single molybdenum adatom on W(110) whose surface layer is a quarter Ta; r2SCAN+rVV10 (remark: the added element's arrangement is assumed); distance to the nearest W atom (at the easiest hop's saddle) 2.34 Å; height above the clean surface's outermost atom (at the easiest hop's saddle) 1.83 Å; Bader charge (at the easiest hop's saddle) -0.11 e; magnitude of its Hirshfeld spin moment (at the easiest hop's saddle) 0.00 μB